Computed values

| formula | space group | system | theory | result |
|---|---|---|---|---|
| WTiO₄ (110) | #109 | 7.1 Å thin film | r²SCAN | mean NN distance 1.863 Å; slab thickness d between the centres of the outermost atoms 6.853 Å; minimum atomic pair distance r_min 1.801 Å |
| WRuCu₂ | #123 | - | r²SCAN | cell volume per atom 13.2 Å³/atom |